We ran r2SCAN on an O atom (bonded to 1 In and 3 Zn; 2.90 Å from the defect) at an O vacancy (charge 0; the missing O was bonded to 2 In and 2 Zn; nearest metals In at 1.5 Å, Zn at 2.0 Å, In at 2.5 Å, Zn at 2.5 Å and Zn at 3.3 Å) in amorphous In-Zn oxide (In:Zn = 1:5) (remark: such values missed their lab check; a learned potential made the glass; includes a lasting rearrangement of the glass) and found that its quadrupole coupling C_Q of ¹⁷O is -3.01 MHz and its field-gradient asymmetry η is 0.79.
We ran LAK on r2SCAN geometries on an O atom (of a hydroxyl; neighbours Zn at 1.93 Å (which has 4 O), Zn at 1.94 Å (4 O); H at 0.983 Å; 0.98 Å from the defect) at interstitial H (charge +1; as a hydroxyl; nearest metals Zn at 2.4 Å, Ga at 2.5 Å, Zn at 2.5 Å, In at 2.9 Å and In at 3.1 Å) in a-InGaZnO (In:Ga:Zn = 3:2:1) (remark: such values missed their lab check; a learned potential made the glass) and found that its quadrupole coupling C_Q of ¹⁷O is 6.45 MHz and its field-gradient asymmetry η is 0.58.
When an O atom (bonded to 1 In and 2 Ga; 2.96 Å from the defect) at an O vacancy holding two H (charge +2; as one H on metal and a hydroxyl; the missing O was bonded to 1 In, 1 Ga and 1 Zn; nearest metals Ga at 2.0 Å, In at 2.2 Å, Zn at 2.2 Å, Ga at 3.2 Å and Ga at 3.8 Å) in a-InGaZnO (In:Ga:Zn = 1:4:1) is calculated with HSE06 on r2SCAN geometries (remark: such values missed their lab check; a learned potential made the glass), the quadrupole coupling C_Q of ¹⁷O is 5.33 MHz.
When an O atom (bonded to 2 Ga and 1 Zn at 1.80 to 2.06 Å) in amorphous gallium-zinc oxide (5:1 Ga:Zn) (defect-free, quenched sample 4) is calculated with LAK on r2SCAN geometries (remark: such values missed their lab check; a learned potential made the glass), the quadrupole coupling C_Q of ¹⁷O is 4.41 MHz.
We ran HSE06 on r2SCAN geometries on an O atom (bonded to 1 Ga and 3 Zn; 3.76 Å from the defect) at interstitial H (charge -1; as a hydroxyl; nearest metals Zn at 2.4 Å, Zn at 2.4 Å, Zn at 2.5 Å, Ga at 2.6 Å and Zn at 2.8 Å) in amorphous gallium-zinc oxide (1:5 Ga:Zn) (remark: such values missed their lab check; a learned potential made the glass; metals trap two of the electrons, and in HSE06 such forms are almost never as stable as charge +1; the sign means little, as η is near 1) and found that its quadrupole coupling C_Q of ¹⁷O is -3.18 MHz.
When an O atom (bonded to 2 In and 1 Zn; 3.48 Å from the defect) at an O vacancy (charge +2; the missing O was bonded to 2 In, 1 Ga and 1 Zn; nearest metals In at 2.1 Å, Zn at 2.3 Å, Ga at 2.5 Å, In at 2.7 Å and In at 3.4 Å) in amorphous In-Ga-Zn oxide (In:Ga:Zn = 4:2:3) is calculated with HSE06 on r2SCAN geometries (remark: such values missed their lab check; a learned potential made the glass), the quadrupole coupling C_Q of ¹⁷O is 5.13 MHz.
We ran r2SCAN on an O atom (neighbours Zn at 1.97 Å (which has 3 O), Zn at 1.99 Å (4 O), In at 2.12 Å (6 O), Zn at 2.15 Å (4 O); H at 2.24 Å; 2.04 Å from the defect) at an O vacancy with one H 4.2 Å away (charge -1; as H on metal; the missing O was bonded to 4 Zn; the metals nearest to the vacant site are Zn at 1.5 Å, Zn at 1.7 Å, In at 2.1 Å, Zn at 2.7 Å and Zn at 3.3 Å) in a-InGaZnO (In:Ga:Zn = 1:1:4) (remark: such values missed their lab check; a learned potential made the glass; it may ionize in a larger cell; metals trap two of the electrons, and in HSE06 such forms are almost never as stable as charge +1) and found that its quadrupole coupling C_Q of ¹⁷O is 1.97 MHz and its field-gradient asymmetry η is 0.57.
We ran LAK on r2SCAN geometries on an O atom (bonded to 1 In and 3 Zn; 2.86 Å from the defect) at an O vacancy holding one H (charge -1; as H on metal; the missing O was bonded to 1 In, 1 Ga and 1 Zn; nearest metals Ga at 1.8 Å, Zn at 1.9 Å, Zn at 2.5 Å, In at 2.7 Å and Ga at 3.6 Å) in amorphous In-Ga-Zn oxide (In:Ga:Zn = 2:1:2) (remark: such values missed their lab check; a learned potential made the glass; it may ionize in a larger cell; metals trap two of the electrons, and in HSE06 such forms are almost never as stable as charge +1) and found that its quadrupole coupling C_Q of ¹⁷O is -1.38 MHz.
We ran LAK on r2SCAN geometries on an O atom (bonded to 1 In and 2 Zn; to 1 In and 3 Zn without the defect; 2.88 Å from the defect) at an O vacancy (charge +2; the missing O was bonded to 1 In and 3 Zn; nearest metals Zn at 2.2 Å, Zn at 2.2 Å, In at 2.6 Å, Zn at 2.6 Å and Zn at 3.5 Å) in amorphous indium-zinc oxide (1:3 In:Zn) (remark: such values missed their lab check; a learned potential made the glass; the sign means little, as η is near 1) and found that its quadrupole coupling C_Q of ¹⁷O is -3.63 MHz.
We ran r2SCAN on an O atom (neighbours Ga at 1.84 Å (which has 4 O), Ga at 1.87 Å (4 O), Zn at 2.06 Å (2 O); 3.32 Å from the defect) at an O vacancy (charge 0; the missing O was bonded to 2 Ga and 2 Zn; nearest metals Zn at 1.6 Å, Zn at 1.6 Å, Ga at 1.9 Å, Ga at 2.5 Å and Ga at 3.5 Å) in amorphous Ga-Zn oxide (Ga:Zn = 2:1) (remark: such values missed their lab check; a learned potential made the glass) and found that its quadrupole coupling C_Q of ¹⁷O is 5.49 MHz and its field-gradient asymmetry η is 0.85.
We ran r2SCAN with semicore states on an O atom (bonded to 2 In and 2 Zn at 1.97 to 2.24 Å) in amorphous indium-zinc oxide (2:1 In:Zn) (defect-free, quenched sample 3) (remark: such values missed their lab check; a learned potential made the glass; the sign means little, as η is near 1) and found that its quadrupole coupling C_Q of ¹⁷O is 1.76 MHz.
We ran r2SCAN on an O atom (bonded to 2 In and 1 Ga; 2.37 Å from the defect) at an O vacancy holding two H (charge +2; as one H on metal and a hydroxyl; the missing O was bonded to 2 In and 1 Ga; nearest metals Ga at 1.9 Å, In at 2.3 Å, In at 2.4 Å, In at 3.4 Å and Ga at 3.5 Å) in amorphous indium-gallium oxide (1:2 In:Ga) (remark: such values missed their lab check; a learned potential made the glass; includes a lasting rearrangement of the glass) and found that its quadrupole coupling C_Q of ¹⁷O is 5.02 MHz and its field-gradient asymmetry η is 0.29.